amorphous Si73H27 at 1.958 g/cm³ / r2SCAN meta-GGA (remark: a learned potential made the glass) / DC dielectric constant: 11.9